## NiAgGa4 [P4/mmm]
PBEsol+DMFT results
maximum long-time d-shell magnetic moment in the paramagnetic phase: 0.045 μ_B
maximum instantaneous local moment of a d shell: 0.971 μ_B
quasiparticle mass renormalization: 1.049

## CdBe₄S₃Te₂ [Imm2]
SCAN results
calculated band gap Eg: 1.2 eV

## CO14 [R-3m]
DD-r2SCANH results
calculated band gap Eg: 10.3 eV

## MoCoGe [Pnma]
OFR2 results
mean density of states in a window of roughly ±0.4 eV centred on EF: 0.888 states/eV per atom

## WCoFe₆ [Fmmm]
DFT (PBEsol) results
remark: doubtful
average volume per atom: 11 Å³ per atom

## Ni₃ZnO₇ [R3̄], -1% equibiaxial strain in (0001)
hybrid DFT (HSE06) results
average volume per atom: 10 Å³ per atom

## MnCo₄Fe₄ [I4/mmm]
MEAM (force field) results
remark: without LO-TO splitting
maximum zone-center phonon frequency (no LO-TO splitting): 266 cm^-1

## Ta₂MoTe₃S₃ [Cm]
optPBE-vdW results
calculated band gap Eg: 0.0 eV

## Cs2HfClBr5 [I4mm]
PET-MAD-S 1.6 (machine-learned potential) results
K0: 12 GPa

## ordered BaGeAs₀.₅P₁.₅ [C2], uniaxial strain ∥ [001]: +1.6%
hybrid DFT (HSE06) results
calculated direct band gap: 1.369 eV
ΔE vs. the undeformed cell: 1.620 meV atom⁻¹
axial stress under uniaxial loading (tensile positive): 1.247 GPa

## LaCuSn₂ [Cmcm]
MS-PBEl results
remark: doubtful: it includes the strain energy of another functional's geometry
formation enthalpy: -0.6 eV per atom

## Au3Pd [I4/mmm]
DFT (r2SCAN) results
density: 17.21 g cm⁻³
average nearest-neighbor distance: 2.858 Å
lattice parameter a: 4.122 Å
lattice constant c: 7.923 Å
average Pd-site bond length (12 nearest neighbors): 2.877 Å

## MnCo₃Pt₂Ni₂ [P4̄m2], at 16 gigapascals
DFT (PBEsol) results
mean density of states in a window of roughly ±0.2 eV centred on EF: 1.184 states/eV per atom
DOS spin polarization near EF: -5.68 %
largest atomic spin magnetic moment: 2.818 μ_B

## Mn₂Fe₂CoNi₃ [Fmmm]
DFT (PBEsol) results
remark: doubtful: the cells may differ in a second way, such as a distortion that only some of them made, so their differences needn't come from the stated change
mean density of states in a window of roughly ±0.4 eV centred on EF: 1.198 states/eV per atom
largest atomic spin magnetic moment: 2.544 μ_B

## NiPtF₆ [P312]
hybrid DFT (HSE06) results
total magnetic moment per atom: 0.2 μB per atom
measured: NiPtF6 (LiSbF6 type, R-3): saturation moment per atom 0.136 μB (4.2 K, magnetization vs 1/H)

## C₁₂H₁₆NiO₂S₈ [P1̄], at 2 gigapascals
r2SCAN+D3(BJ) results
lattice parameter a: 7.302 Å
length of lattice vector b: 7.559 Å
lattice constant c: 8.604 Å
density: 2.010 g cm⁻³
average nearest-neighbor distance: 1.294 Å
minimum distance from C to its nearest neighbors: 1.087 Å